Computed values

## BaCuCrF6 [C2]
r²SCAN results
ρ: 4.269 g/cm3
mean NN distance: 2.021 Å
a: 5.625 Å
cell length b: 9.471 Å
lattice constant c: 5.359 Å
lattice parameter β (conventional cell): 91.52 deg

## zirconium aluminum oxide (Zr3AlO) [#63], (001)-plane biaxial strain: +1%
r²SCAN results
d_max from Al to its first coordination shell: 2.927 Å
ε_⊥ (normal to the (001) plane): -0.760 %

## intermetallic La3RhIn3Sn2 [#189]
GGA-PBEsol results
average DOS within approximately ±0.2 eV of the Fermi level: 0.403 states/eV per atom

## titanium vanadium molybdenum selenide (Ti2VMoSe8) [#8]
rVV10 results
average DOS within approximately ±0.4 eV of the Fermi level: 0.587 states/eV per atom
spin polarization near E_F: 20.90 %
largest atomic spin magnetic moment: 0.928 μB

## SrCdS2O8 [#148]
HSE06 results
remark: doubtful
directionally averaged hole effective mass (harmonic mean): 3.044 m₀

## Hf2PtSe3Te3 [#8]
HSE06+D3 results
V/N: 27 Å³ per atom

## ordered Al0.5In0.5P0.5Sb0.5 [#6]
MACE-MPA-0 (machine-learned potential) results
V/N: 28 Å³ per atom

## LaScOSe2 [#129]
revPBE0 results
computed band gap: 1.6 eV